orthorhombic CdZn₉ in Amm2 (biaxially strained by +0.75% in the (001) plane) was studied in r²SCAN (remark: doubtful: the k-mesh, or the interpolation on it, may be too coarse), where its DOS within ~0.2 eV of E_F equals 0.231 states/eV per atom.
Within rSCAN, orthorhombic Ir₇Pt in Cmmm is found to have a DOS within ~0.2 eV of E_F of 0.975 states/eV per atom.
Within GGA-PBE, monoclinic Co₄CuRu in C2/m is found to have a DOS within ~0.2 eV of E_F of 1.281 states/eV per atom, a degree of spin polarisation around E_F of -34.54 % and a largest single-site spin moment (m_max) of 1.537 μB.
Within r²SCAN, hexagonal Hf₅Ta in P6̄2m (in the ScHf₅ lattice) is found to have a DOS within ~0.2 eV of E_F of 1.016 states/eV per atom.
SnSi3Ge4 in Cm (+1.5% biaxial strain in the (100) plane, other dimensions held) was studied in r²SCAN, where its DOS within ~0.2 eV of E_F equals 0.018 states/eV per atom, its E(ε) − E(0) equals 5.922 meV per atom and its direction-averaged in-plane stress σ_ip (positive for tension) equals 2.664 GPa.
orthorhombic O₄TiW in Cmmm (uniaxial strain ∥ [100]: -1%) was studied in GGA-PBE, where its DOS within ~0.2 eV of E_F equals 0.622 states/eV per atom, its E(ε) − E(0) equals 1.793 meV per atom and its uniaxial stress σ (positive in tension) equals -4.881 GPa.
rhombohedral NbO₄Zr in R3̄m was studied in LDA, where its DOS within ~0.2 eV of E_F equals 0.910 states/eV per atom.
Within LDA, PbCdTe2 in R-3m (-2.4% uniaxial strain along [0001]) is found to have a DOS within ~0.2 eV of E_F of 0.149 states/eV per atom, an E(ε) − E(0) of 2.239 meV per atom and a uniaxial stress σ (positive in tension) of -1.003 GPa.